Co$_{3}$PtN (space group Pm$\bar{3}$m), (001) biaxial strain, ε = +2% | r2SCAN | calculated energy gap: 0.0 eV